Compound; Case; Functional; Remark; Result
V_O + S near the interface of a-HfO2 on a-In3GaZn2O8; depth in a-HfO2 = 0.1 Å, relative to interface 1; HSE06; "one site in one model; a metastable level; includes a wider rearrangement of the stack; this method missed its lab check"; (+3/+2) charge transition level above the VBM of amorphous In3GaZn2O8 1.23 eV
Al on In's site with added H near the interface of amorphous Al2O3 on amorphous In3GaZn2O8; 0.1 Å into the amorphous Al2O3 from interface 1; r²SCAN; "one site in one model; one charge is only metastable; the glass itself may hold the carrier; includes a wider rearrangement of the stack; its depth differs with its charge; the same calculation in HSE06 missed its lab check"; "(+3/+1) charge transition level above the VBM of amorphous In3GaZn2O8 -0.24 eV; (+2/+1) charge transition level above the VBM of amorphous In3GaZn2O8 -0.45 eV"